DFT results

Cu2ZrS3 (space group P21/m) was studied in r2SCAN+D3(BJ), where its volume equals 19 Å^3/atom.